Calculated properties

We ran DFT-r2SCAN on Zr3Ru2Ag intermetallic (P4/mmm) and found that its unscreened plasma energy of the conduction electrons is 4.00 eV, its minimum Drude plasma frequency over polarization directions is 2.78 eV, its energy of the lowest-lying plasmon is 12.31 eV, its plasmonic quality factor −ε1/ε2 at 633 nm is 0.05, its solar absorptance αs (opaque) is 43 % and its luminous transmittance of a 10 nm thick film is 25 %.
When Ba6Mg5Ag (Cmmm) is calculated with DFT-r2SCAN, the unscreened plasma energy of the conduction electrons is 3.35 eV, the minimum Drude plasma frequency over polarization directions is 3.28 eV, the energy of the lowest-lying plasmon is 8.44 eV, the solar absorptance αs (opaque) is 43 %, the luminous transmittance of a 10 nm thick film is 35 % and the spectral extent of optical hyperbolicity is 0.00 eV.
When Ag6Ga8Sn (R-3) is calculated with DFT-r2SCAN, the unscreened plasma energy of the conduction electrons is 5.67 eV, the minimum Drude plasma frequency over polarization directions is 4.12 eV, the energy of the lowest-lying plasmon is 11.73 eV, the plasmonic quality factor −ε1/ε2 at 633 nm is 1.3, the solar absorptance αs (opaque) is 19 % and the luminous transmittance of a 10 nm thick film is 16 %.
When the terbium palladium silicide TbPd2Si2 (I4/mmm) is calculated with DFT-r2SCAN, the unscreened plasma energy of the conduction electrons is 5.59 eV, the minimum Drude plasma frequency over polarization directions is 4.78 eV, the plasmonic quality factor −ε1/ε2 at 633 nm is 0.47, the solar absorptance αs (opaque) is 39 %, the luminous transmittance of a 10 nm thick film is 43 % and the avg. Im ε_inter for λ from 800 to 2500 nm is 27.
We ran DFT-r2SCAN on Sc2Ni3PtGa2 intermetallic (P3m1) and found that its unscreened plasma energy of the conduction electrons is 4.52 eV, its minimum Drude plasma frequency over polarization directions is 3.49 eV, its energy of the lowest-lying plasmon is 14.08 eV, its plasmonic quality factor −ε1/ε2 at 633 nm is 0.29, its solar absorptance αs (opaque) is 41 % and its luminous transmittance of a 10 nm thick film is 34 %.
We ran DFT-r2SCAN on Y2ScNiCu2Al3 (Amm2) and found that its unscreened plasma energy of the conduction electrons is 3.91 eV, its minimum Drude plasma frequency over polarization directions is 3.14 eV, its energy of the lowest-lying plasmon is 14.59 eV, its plasmonic quality factor −ε1/ε2 at 633 nm is 0.02, its solar absorptance αs (opaque) is 42 % and its luminous transmittance of a 10 nm thick film is 26 %.
When LaOs4B4 (P42/n) is calculated with DFT-r2SCAN, the unscreened plasma energy of the conduction electrons is 2.11 eV, the minimum Drude plasma frequency over polarization directions is 1.96 eV, the energy of the lowest-lying plasmon is 17.68 eV, the solar absorptance αs (opaque) is 52 %, the luminous transmittance of a 10 nm thick film is 21 % and the spectral extent of optical hyperbolicity is 0.00 eV.
When the thorium nickel boride Th2NiB10 (Pbam) is calculated with DFT-r2SCAN, the unscreened plasma energy of the conduction electrons is 4.10 eV, the minimum Drude plasma frequency over polarization directions is 3.56 eV, the energy of the lowest-lying plasmon is 18.08 eV, the plasmonic quality factor −ε1/ε2 at 633 nm is 0.16, the solar absorptance αs (opaque) is 50 % and the luminous transmittance of a 10 nm thick film is 47 %.
When Au2SiTe4 (I-42m) is calculated with r2SCAN+rVV10, the unscreened plasma energy of the conduction electrons is 2.56 eV, the minimum Drude plasma frequency over polarization directions is 2.39 eV, the energy of the lowest-lying plasmon is 14.51 eV, the solar absorptance αs (opaque) is 57 %, the luminous transmittance of a 10 nm thick film is 63 % and the spectral extent of optical hyperbolicity is 0.00 eV.
We ran DFT-r2SCAN on CoNiIrGa intermetallic (F-43m) and found that its unscreened plasma energy of the conduction electrons is 5.12 eV, its energy of the lowest-lying plasmon is 19.49 eV, its plasmonic quality factor −ε1/ε2 at 633 nm is 0.52, its solar absorptance αs (opaque) is 40 %, its luminous transmittance of a 10 nm thick film is 31 % and its avg. Im ε_inter for λ from 800 to 2500 nm is 29.
When the platinum gold silicide Pt5AuSi (P4/mmm) is calculated with DFT-r2SCAN, the unscreened plasma energy of the conduction electrons is 6.53 eV, the minimum Drude plasma frequency over polarization directions is 5.53 eV, the energy of the lowest-lying plasmon is 21.08 eV, the plasmonic quality factor −ε1/ε2 at 633 nm is 0.49, the solar absorptance αs (opaque) is 31 % and the luminous transmittance of a 10 nm thick film is 24 %.
When MoMnRh2 intermetallic (I4/mmm) is calculated with DFT-r2SCAN, the unscreened plasma energy of the conduction electrons is 4.62 eV, the minimum Drude plasma frequency over polarization directions is 3.89 eV, the energy of the lowest-lying plasmon is 9.64 eV, the solar absorptance αs (opaque) is 35 %, the luminous transmittance of a 10 nm thick film is 10 % and the spectral extent of optical hyperbolicity is 0.00 eV.
When Ca2MgSn9 (P4/mmm) is calculated with DFT-r2SCAN, the unscreened plasma energy of the conduction electrons is 5.08 eV, the energy of the lowest-lying plasmon is 13.16 eV, the plasmonic quality factor −ε1/ε2 at 633 nm is 1.8, the solar absorptance αs (opaque) is 16 %, the luminous transmittance of a 10 nm thick film is 18 % and the spectral extent of optical hyperbolicity is 0.00 eV.
When Zr3AsP2 (P6_3/mmc) is calculated with DFT-r2SCAN, the unscreened plasma energy of the conduction electrons is 3.93 eV, the minimum Drude plasma frequency over polarization directions is 3.73 eV, the energy of the lowest-lying plasmon is 18.80 eV, the plasmonic quality factor −ε1/ε2 at 633 nm is 0.45, the solar absorptance αs (opaque) is 41 % and the luminous transmittance of a 10 nm thick film is 40 %.
When TaNbWMn intermetallic (P4mm) is calculated with DFT-r2SCAN, the unscreened plasma energy of the conduction electrons is 6.11 eV, the minimum Drude plasma frequency over polarization directions is 5.82 eV, the energy of the lowest-lying plasmon is 23.09 eV, the solar absorptance αs (opaque) is 38 %, the luminous transmittance of a 10 nm thick film is 17 % and the spectral extent of optical hyperbolicity is 0.00 eV.
When La2Cu3AuAl4 intermetallic (P-4m2) is calculated with DFT-r2SCAN, the unscreened plasma energy of the conduction electrons is 4.66 eV, the minimum Drude plasma frequency over polarization directions is 3.77 eV, the energy of the lowest-lying plasmon is 12.93 eV, the plasmonic quality factor −ε1/ε2 at 633 nm is 0.16, the solar absorptance αs (opaque) is 38 % and the luminous transmittance of a 10 nm thick film is 30 %.